{"formula": "gas-phase insertion pathway from Sn(CH₃)₄ + SiCl₂ to Sn(SiCl₂CH₃)(CH₃)₃", "xc": "ωB97M-V//ωB97X-D3(BJ)", "reaction enthalpy at 298 K [kJ/mol]": -184.5, "Gibbs energy of reaction at 100 °C and 1 bar [kJ/mol]": -126.5, "Gibbs energy of reaction at 200 °C and 1 bar [kJ/mol]": -110.1, "Gibbs energy of reaction at 300 °C and 1 bar [kJ/mol]": -93.7, "Gibbs energy of reaction at 400 °C and 1 bar [kJ/mol]": -77.3}
{"formula": "the gas-phase protolysis B(CH3)3 + CH3SH → B(CH3)2(SCH3) + CH4", "xc": "PW6B95-D3(BJ)//ωB97X-D3(BJ)", "reaction enthalpy at 298 K [kJ/mol]": -94.1}
{"formula": "the gas-phase ligand exchange SiCl3CH2CH3 + Zn(C2H5)2 → SiCl2(CH2CH3)2 + Zn(C2H5)Cl", "xc": "CCSD(T)//ωB97X-D3(BJ)", "remark": "not checked against measurements", "reaction enthalpy at 298 K [kJ/mol]": -82.5}
{"formula": "gas-phase ligand exchange TiCpCl3 + Zn(C2H5)2 → Ti(C2H5)CpCl2 + Zn(C2H5)Cl", "xc": "ωB97M-V//ωB97X-D3(BJ)", "remark": "not checked against measurements", "reaction enthalpy at 298 K [kJ/mol]": -17.7, "Gibbs energy of reaction at 100 °C and 1 bar [kJ/mol]": -10.2, "Gibbs energy of reaction at 200 °C and 1 bar [kJ/mol]": -8.6, "Gibbs energy of reaction at 300 °C and 1 bar [kJ/mol]": -7.0, "Gibbs energy of reaction at 400 °C and 1 bar [kJ/mol]": -5.5}
{"formula": "ligand-exchange pathway from TaH(CH₃)₃Cl + SiH₄ to TaH₂(CH₃)₃ + SiH₃Cl in the gas phase", "xc": "PW6B95-D3(BJ)//ωB97X-D3(BJ)", "remark": "not checked against measurements", "reaction enthalpy at 298 K [kJ/mol]": 94.3}
{"formula": "AlH(CH₃)(OH) + H₂O → AlH(OH)₂ + CH₄ (gas-phase protonolysis)", "xc": "CCSD(T)//ωB97X-D3(BJ)", "reaction enthalpy at 298 K [kJ/mol]": -141.7}
{"formula": "gas-phase reaction Sb(N(CH₃)₂)3 + CH₃OH → Sb(N(CH₃)₂)2(CH₃O) + HN(CH₃)₂", "xc": "ωB97M-V//ωB97X-D3(BJ)", "reaction enthalpy at 298 K [kJ/mol]": -32.5, "Gibbs energy of reaction at 100 °C and 1 bar [kJ/mol]": -37.1, "Gibbs energy of reaction at 200 °C and 1 bar [kJ/mol]": -38.6, "Gibbs energy of reaction at 300 °C and 1 bar [kJ/mol]": -40.2, "Gibbs energy of reaction at 400 °C and 1 bar [kJ/mol]": -41.7}
{"formula": "gas-phase ligand exchange Co(acac)2 + SiH(CH3)3 → CoH(acac) + Si(CH3)3(OC(CH3)(CHC(CH3)(O)))", "case": "acac: acetylacetonate", "xc": "PBE0-D3(BJ)//ωB97X-D3(BJ)", "remark": "not checked against measurements", "reaction enthalpy at 298 K [kJ/mol]": 139.7}
{"formula": "SiH₃N(CH₃)₂ + CH₃CH₂OH → SiH₃OCH₂CH₃ + HN(CH₃)₂ (gas-phase protonolysis)", "xc": "PW6B95-D3(BJ)//ωB97X-D3(BJ)", "reaction enthalpy at 298 K [kJ/mol]": -42.0}
{"formula": "Ti(OH)Br₃ + H₂O → Ti(OH)₂Br₂ + HBr (gas-phase protonolysis)", "xc": "r2SCAN-D4//ωB97X-D3(BJ)", "remark": "the same calculation in ωB97M-V missed its lab check on transition metals' reaction enthalpies", "reaction enthalpy at 298 K [kJ/mol]": 13.9}
{"formula": "MoH₂(O)Cl₂ + H₂ → MoH₃(O)Cl + HCl (gas-phase protonolysis)", "xc": "ωB97M-V//ωB97X-D3(BJ)", "remark": "this method missed its lab check on transition metals' reaction enthalpies", "reaction enthalpy at 298 K [kJ/mol]": 70.1, "Gibbs energy of reaction at 100 °C and 1 bar [kJ/mol]": 60.6, "Gibbs energy of reaction at 200 °C and 1 bar [kJ/mol]": 58.2, "Gibbs energy of reaction at 300 °C and 1 bar [kJ/mol]": 56.1, "Gibbs energy of reaction at 400 °C and 1 bar [kJ/mol]": 54.1}
{"formula": "the gas-phase protolysis Ti(CH3CH(CH3)O)4 + HCl → Ti(CH3CH(CH3)O)3Cl + CH3CH(CH3)OH", "xc": "PW6B95-D3(BJ)//ωB97X-D3(BJ)", "remark": "the same calculation in ωB97M-V missed its lab check on transition metals' reaction enthalpies", "reaction enthalpy at 298 K [kJ/mol]": -27.2}